At the hybrid DFT (HSE06) level, Rb4As2S5 [Cm] shows a calculated least direct gap of 3.13 eV and a calculated band gap with spin-orbit coupling of 2.99 eV.
At the DFT (r2SCAN) level, La₃Ce₂UN₆ [No. 12] shows a states at Fermi level with spin-orbit coupling of 0.40 per eV per atom.
According to DFT (r2SCAN), Ba₂Ag₇Ga₂ [No. 12] has a permittivity at 633 nm (ε1) of -11 and a permittivity at 633 nm (ε2) of 14.
At the r2SCAN+rVV10 level, Ta₃Te₄Se₂ [No. 156] shows a nearest neighbours (Ta–Se) of 2.64 Å and a nearest neighbours (Ta–Te) of 2.78 Å.